Computed values

crystal	system	method	remark	result
underdense amorphous InGaZnO4 of density 5.24 g/cm³	Zn atom (neighbours O at 1.97, 2.00 and 2.04 Å; H at 1.63 Å; nearest metal Zn at 2.67 Å; 1.63 Å from the defect) at an O vacancy holding two H (charge +2; as one H on metal and a hydroxyl; the missing O was bonded to 2 In and 2 Zn; nearest metals Zn at 1.9 Å, Zn at 2.0 Å, In at 2.3 Å, In at 2.7 Å and Ga at 3.5 Å)	HSE06 on r2SCAN geometries	such values missed their lab check; a learned potential made the glass; the sign means little, as η is near 1	quadrupole coupling C_Q of ⁶⁷Zn -15.2 MHz; field-gradient asymmetry η 0.93
amorphous SiO2 with a surface OH density of 4.1 nm⁻²	band of the skeletal bend at N bonded to two C and Hf (mixed with the torsion of CH3 bonded to N; torsion of CH3 bonded to C; one mode per cell) at the reacting site before the step O-H* + O-Hf(NEtMe)3* → (O)2Hf(NEtMe)2* + HNEtMe (earlier: Hf(NEtMe)4 binds at O-H and loses NEtMe as HNEtMe), 1.5 nm² supercell	r2SCAN+rVV10	such values missed their lab check in r2SCAN+rVV10; one small patch, and a learned potential made the glass; less sure, as it couples to atoms that were held	harmonic wavenumber 333 cm-1
diamond cubic Si	Nb in an interstitial position (Nb_i), total spin moment of 1 μB in the 0 charge state and 0 μB in the -1 charge state	HISS	such barriers missed their lab check, and real ones can be far lower	classical capture barrier from the configuration-coordinate curves (electron capture at charge 0) 0.03 eV; Marcus capture barrier (electron capture at charge 0) 0.02 eV
Al(acac)(CH3) adsorbed on Ru(0001)	acac: acetylacetonate	rev-vdW-DF2	-	shortest bond from adsorbate Al to surface Ru 2.67 Å; shortest bond from adsorbate C to surface Ru 2.23 Å; shortest bond from adsorbate O to surface Ru 2.12 Å; Al-C bond length within the adsorbate 1.96 Å; longest C-C bond length within the adsorbate 1.52 Å; longest Al-O bond length within the adsorbate 1.85 Å
hydroxylated (-111) surface of monoclinic HfO2 with 2.3 terminal and 2.3 bridging OH groups per nm²	N atom (in C6H18N3Zr; bonded to 2 C and Zr) of the adsorbed product of the step O-H* + Zr(NMe2)4 → O-Zr(NMe2)3* + HNMe2, surface concentration Γ = 0.76 nm⁻²	HSE06 ΔSCF on r2SCAN+rVV10 geometries	not checked against measurements; the product may have lower forms	core-level N 1s binding-energy shift (relative to N bonded to 2 C and Zr in gaseous Zr(NMe2)4) -0.14 eV
MoOCl4* → MoCl4* + O* on Mo(110) precovered with 23.2 B/nm²	1.12 nm² surface supercell	harmonic transition-state theory on rev-vdW-DF2	this method missed its lab check on clean surfaces' barriers; an earlier saddle may be higher; may be too fast, as any rise to the separated fragments isn't counted	log10 of the reaction probability per collision from the gas (300 °C) 0.0